YHPo in P-6m2 by HSE06 -> computed band gap E_g 2.02 eV